Simulation summary

We ran PBEsol on HSE06 geometries on Hf on Zr's site next to interstitial O in monoclinic ZrO2 (space group P21/c) (charge -1, spin 1/2, about C1 symmetry, nucleus: Zr with 8 O at 2.07 to 2.33 Å, 2.11 Å from the atom with the most spin) (remark: this charge is never the stable one; the isotropic part is numerically unsure by about 3 MHz; the isotropic part lacks core polarization) and found that its ⁹¹Zr isotropic hyperfine coupling constant is 11.9 MHz.
We ran PBEsol on HSE06 geometries on the (W_Hf–V_O) defect complex in ordered Hf0.5Zr0.5O2 (space group No. 7) (polar orthorhombic phase, Hf and Zr in alternate (001) planes, charge -1, spin 1/2, on the O site with 1 Hf and 2 Zr at a mean 2.11 Å, about C1 symmetry, nucleus: Zr with 6 O at 2.02 to 2.27 Å, 3.1 Å from the atom with the most spin) (remark: hardly checked against measurements for such a metal; this charge is never the stable one; the ground state is unsure; the isotropic part is numerically unsure by about 3 MHz; the isotropic part lacks core polarization) and found that its ⁹¹Zr isotropic hyperfine coupling constant is -1.74 MHz.